| Formula | Space group | System | Method | Result |
|---|---|---|---|---|
| ScAl2N3 | I-4m2 | -0.75% uniaxial strain along [100] | PET-OMat-S (machine-learned potential) | mean lattice thermal conductivity at 300 K 93.12 W/(m K); lattice thermal conductivity across the c axis at 300 K 113.8 W/(m K); mean lattice thermal conductivity at 300 K with a single isotope of each element 93.20 W/(m K) |
| tetragonal Al2SbAs | P-4m2, No. 115 | 3 + 3 superlattice | PET-OMat-S (machine-learned potential) | mean lattice thermal conductivity at 300 K 22.72 W/(m K); lattice thermal conductivity across the c axis at 300 K 26.67 W/(m K); lattice thermal conductivity along the c axis at 300 K 14.82 W/(m K); mean lattice thermal conductivity at 300 K with a single isotope of each element 22.99 W/(m K) |